Calculated properties

[PET-OMat-S (machine-learned potential)] monoclinic Ag2CuAl9 [#12]: mean atomic volume = 16 Å³ per atom
[hybrid DFT (HSE06)] rhombohedral MgCd4S3Se2 [#160]: mean atomic volume = 26 Å³ per atom
[hybrid DFT (HSE06)] monoclinic Ir2Rh3Pt2 [#12]: mean atomic volume = 14 Å³ per atom
[DFT-PBEsol] orthorhombic La2Co4SiGeN2 [#38], ferromagnetically ordered: mean atomic volume = 14 Å³ per atom
[HSEsol] monoclinic CrRu2Rh6 [#12], (001)-plane biaxial strain: -1.2%: mean atomic volume = 13 Å³ per atom
[PET-OMat-S (machine-learned potential)] triclinic YAl5As5Se [#1]: mean atomic volume = 20 Å³ per atom
[MACE-MPA-0+D3(BJ) (machine-learned potential)] CsNaZnS2 [C2/c], +1.5% uniaxial strain along [100]: mean atomic volume = 26 Å³ per atom
[PET-OMat-S (machine-learned potential)] Mo2IrAg2Pt3 [Pmm2]: mean atomic volume = 16 Å³ per atom
[DFT-PBEsol] rhombohedral Si5CSn4 [#160], (11-20)-plane biaxial strain: -1%: mean atomic volume = 23 Å³ per atom
[r2SCAN+D3(BJ)] CuInI4 [C2/m]: mean atomic volume = 34 Å³ per atom
[SevenNet-0 (machine-learned potential)] orthorhombic CrMoB8 [#31], at p = 8 GPa: mean atomic volume = 8 Å³ per atom
[rSCAN] rhombohedral Ba2LaSbO6 [#148], (0001)-plane biaxial strain: -0.5%: mean atomic volume = 16 Å³ per atom
[DFT (r2SCAN)] monoclinic Sr2NbN3 [#15], (001)-plane biaxial strain: +2%: mean atomic volume = 18 Å³ per atom
[HISS] tetragonal Pd6SbTe2 [#107], (001)-plane biaxial strain: +1%: mean atomic volume = 19 Å³ per atom
[HSE03] Mn6NiBi2 [P-62m], -1% biaxial strain in the (10-10) plane: mean atomic volume = 20 Å³ per atom
[DFT (LDA)] Ba2SrO3 [C2/m], C2/m order: mean atomic volume = 19 Å³ per atom
[MACE-MPA-0 (machine-learned potential)] Hf4Ag3AuCu16 [P-43m], at 4.5 GPa: mean atomic volume = 14 Å³ per atom
[PET-OMat-S (machine-learned potential)] trigonal Nb3MoAl2B2 [#156]: mean atomic volume = 15 Å³ per atom
[PET-OMat-S (machine-learned potential)] Sr3NiO [Pm-3m]: mean atomic volume = 27 Å³ per atom
[r2SCAN+rVV10] monoclinic HfTiTe4 [#10]: mean atomic volume = 29 Å³ per atom
[DFT-PBEsol] Ag3Au3In2 [C2], +3% biaxial strain in the (001) plane: mean atomic volume = 18 Å³ per atom
[DFT (r2SCAN)] hexagonal Ni3AuSn2 [#191]: mean atomic volume = 17 Å³ per atom
[MACE-MPA-0 (machine-learned potential)] tetragonal Ag2CuNTe4 [#121]: mean atomic volume = 27 Å³ per atom
[DFT (r2SCAN)] tetragonal Hg4S2SeTe [#121]: mean atomic volume = 29 Å³ per atom
[DFT (LDA)] monoclinic Ag4SiCSe6 [#6] (remark: doubtful: it relaxed to a cell whose proportions differ from the given one's by over 8%): mean atomic volume = 22 Å³ per atom
[DFT-PBEsol] spinel Ge2SiN4, (001)-plane biaxial strain: -0.75%: mean atomic volume = 9 Å³ per atom
[DFT (r2SCAN)] NiAuPd3In [P-6m2]: mean atomic volume = 16 Å³ per atom
[SCAN+rVV10] tetragonal Hf2SiGeO8 [#119]: mean atomic volume = 11 Å³ per atom
[PET-OMAD-S (machine-learned potential)] Ru7Ga3 [C2/m]: mean atomic volume = 14 Å³ per atom
[PET-OMAD-S (machine-learned potential)] trigonal KCdBiBr6 [#149]: mean atomic volume = 36 Å³ per atom
[DFT (r2SCAN)] rhombohedral In4BSb2As3 [#160]: mean atomic volume = 28 Å³ per atom
[DFT (r2SCAN)] Ni3In2Se2 shandite, (0001)-plane biaxial strain: -1%: mean atomic volume = 17 Å³ per atom